Calculated properties

At the HSE06 level, a Ga dangling bond (backed by three As) with added OH near the interface of Al2O3 on In0.5Ga0.5As(110) (1.1 Å inside In₀.₅Ga₀.₅As from interface 1, the top In₀.₅Ga₀.₅As (110) surface capped by Al₂O₃) (remark: one site in one model; shallow levels aren't counted; a lower structure may be missing; the passivant also bonds to other atoms) shows a stable charge state q for EF anywhere in the In₀.₅Ga₀.₅As band gap of 0.00 e.
According to HSE06, F on O's site next to Sn on Si's site in α-quartz SiO2 [P3221] (net spin 0 μB at charge +1 and 1 μB at charge 0, in a metastable form at charge +1) (remark: it has rearranged away from the named sites; such barriers missed their lab check, and real ones can be far lower) has a classical electron-capture energy barrier from the crossing of the configuration-coordinate curves, initial charge +1 of 1.59 eV, a Marcus-theory energy barrier to electron capture, initial charge +1 of 0.57 eV, a hole capture barrier Eb (classical, CCD, initial charge state q = 0) of 1.15 eV and a hole capture barrier from Marcus theory (initial charge state 0) of 0.45 eV.